Simulation summary

HSE run on Ca2Zn2In in P4/mbm, neutral Ca vacancy, 30-atom cell, from the pure elements (remark: doubtful: it includes the strain energy of another functional's geometry) finished: defect formation energy = 1.73 eV
GGA-PBEsol run on TiCoP(001) surface in Pnma, d_slab = 6.8 Å finished: density of states within about 0.2 eV of the Fermi energy = 0.934 states/eV per atom
optB88-vdW run on LaPtSn2 in P2_1/m, Al-on-Sn substitution (site 1 of 3), site fraction 1/16 finished: density of states within about 0.4 eV of the Fermi energy = 0.398 states/eV per atom
r²SCAN0 run on Bi2SSeCl2 in P3m1, Y-on-Bi substitution (next to 3 Cl and 3 Se), site fraction 1/8 finished: calculated max. energy gap near E_F = 2.951 eV, calculated HOMO-LUMO gap = 2.951 eV
HISS run on Ba3Ag4Sn2(010) surface in C2/m, d_slab = 9.6 Å finished: density of states within about 0.2 eV of the Fermi energy = 0.542 states/eV per atom
vdW-DF3-opt1 run on Ag5Al, (10-10) film, about 9 Å thick ({11-20} on the underlying hexagonal axes) (remark: doubtful) finished: density of states within about 0.2 eV of the Fermi energy = 0.382 states/eV per atom
r²SCAN+SOC run on ScBiS2 in C2/c, (010) surface, 9.1 Å film finished: density of states within about 0.4 eV of the Fermi energy = 0.213 states/eV per atom
GGA-PBEsol run on Zr5Sb3S in P6_3/mcm finished: density of states within about 0.4 eV of the Fermi energy = 0.542 states/eV per atom
r²SCAN run on LaBiO3(100) surface in Pnma, d_slab = 12.9 Å finished: surface energy γ = 0.75 J m⁻²
r²SCAN run on manganese aluminum in P4/mmm finished: density of states within about 0.4 eV of the Fermi energy = 0.503 states/eV per atom, degree of spin polarisation around E_F = -45.06 %, largest on-site spin moment = 2.628 μB [experimental value: MnAl (τ, P4/mmm): ordered moment = 1.94 μB (for Mn)]
HSE run on HfPd4Te5Se5 in P3m1, neutral Te vacancy (site 3 of 5), 45-atom host supercell finished: density of states within about 0.4 eV of the Fermi energy = 0.307 states/eV per atom
r²SCAN run on La5As4S(110) surface in I4/mmm, d_slab = 6.1 Å finished: density of states within about 0.2 eV of the Fermi energy = 0.318 states/eV per atom